Calculated properties

Crystal & Method & Remark & Reaction energy (each species adsorbed separately) [eV] \\
\hline
the reaction CH3CHCH2* → CH3CHCH* + H* on Ru(0001) & RPBE//rev-vdW-DF2 & not checked against measurements & -0.35 \\